When VF5 [P212121] is calculated with r2SCAN+rVV10, the formation energy per atom is -2.95 eV/atom. Measurements on VF5 (orthorhombic, Pnma) find a formation enthalpy of -1481 kJ/mol.
We ran DFT-r2SCAN on BaCuAlSi$_2$ (barium copper aluminum silicide) [I$\bar{4}$m2] and found that its formation energy per atom is -0.32 eV/atom.
When BaCuF5 [Immm] is calculated with DFT-r2SCAN, the formation energy per atom is -2.74 eV/atom.
When Rb$_2$CeNdSe$_4$ (rubidium cerium neodymium selenide) [P2/m] is calculated with r2SCAN+rVV10, the formation energy per atom is -2.02 eV/atom.
We ran DFT-r2SCAN on AgNi$_2$Te$_3$ (silver nickel telluride) [P$\bar{3}$m1] and found that its formation energy per atom is -0.12 eV/atom.
We ran r2SCAN+rVV10 on C12H21F2NO3S [P21] and found that its formation energy per atom is -0.35 eV/atom.
When Na$_2$CoH$_5$ (sodium cobalt hydride) [P4/mmm] is calculated with DFT-r2SCAN, the formation energy per atom is -0.23 eV/atom.
We ran DFT-r2SCAN on SrMg2GaGe [I4mm] and found that its formation energy per atom is -0.49 eV/atom.
When NiBiAtO$_6$ [P$\bar{3}$1c] is calculated with r2SCAN+U, the formation energy per atom is -0.81 eV/atom.
When FrNiFeF6 [Imma] is calculated with r2SCAN+U, the formation energy per atom is -2.67 eV/atom.
We ran DFT-r2SCAN on Ca$_2$Cu$_4$GaGe$_3$ (calcium copper gallium germanide) [P$\bar{4}$m2] and found that its formation energy per atom is -0.39 eV/atom.
We ran DFT-r2SCAN on CuPdO$_3$ (copper palladium oxide) [Cmc2$_1$] and found that its formation energy per atom is -0.51 eV/atom.
We ran DFT-r2SCAN on intermetallic Zr$_4$Co$_2$In$_5$ [P2/m] and found that its formation energy per atom is -0.40 eV/atom.
We ran DFT-r2SCAN on LiPb2MnO6 [R3] and found that its formation energy per atom is -1.49 eV/atom.
We ran r2SCAN+U on AlTiW2O8 [P-1] and found that its formation energy per atom is -2.61 eV/atom.
When PbYCuS$_3$ (lead yttrium copper sulfide) [Pnma] is calculated with DFT-r2SCAN, the formation energy per atom is -1.31 eV/atom.